DFT results

orthorhombic KCN (space group Pmmn) (shear strain of +6.75% between the [001] and [100] directions) was studied in r²SCAN, where its lowest Γ-point phonon frequency excluding acoustic modes (imaginary reported as negative) equals 54.12 cm^-1, its average electronic part of the relative permittivity equals 2.027 and its zero-frequency electronic refractive index (directional average) equals 1.424. Experimentally, unstrained KCN (Fm-3m) has a refractive index of 1.41 (single crystal, at 589 nm, 298 K).
Sn2Cd4SeTe5 (space group P3m1) was studied in PET-MAD-S 1.6 (machine-learned potential), where its elastic stiffness constant C44 equals 23.21 GPa, its ν_VRH equals 0.307, its longitudinal acoustic velocity (polycrystalline average) equals 3.344 km s⁻¹, its transverse wave speed c_T in a polycrystalline solid equals 1.764 km s⁻¹ and its Θ_D (elastic) equals 191.8 K.
NbTaAsP (space group Pmm2) (ε_biax = -2% in the (001) plane) was studied in r²SCAN (remark: without LO-TO splitting), where its top zone-centre optical mode equals 394 cm^-1.
AgSbSn (space group Pmc2_1) was studied in HSE06, where its calculated bandgap energy equals 0.00 eV.
RhIr (space group P-3m1) was studied in PBEsol, where its calculated bandgap energy equals 0.00 eV.
Within LDA, Al3Zn3Sb2AsSe3 (space group Cm) is found to have a directional harmonic mean hole mass ⟨1/m_h*⟩⁻¹ of 0.203 m0 and an alloy formation enthalpy from the R3m parent compounds ZnAlAsSe and ZnAlSbSe of 1.042 meV/atom.
Within EAM (force field), beta1-AlCu3 (space group Fm-3m) (uniaxial strain ∥ [001]: +2%, transverse dimensions constant) is found to have an elastic strain energy of 1.904 meV/atom and a uniaxial stress (tension positive) of 2.219 GPa.
Within PBEsol, hR24-WB3 is found to have an elastic stiffness constant C33 of 476.0 GPa, an elastic stiffness constant C44 of 278.1 GPa, a ν_VRH of 0.177, a longitudinal acoustic velocity (polycrystalline average) of 7.991 km s⁻¹, a transverse wave speed c_T in a polycrystalline solid of 5.005 km s⁻¹ and a Θ_D (elastic) of 786.4 K.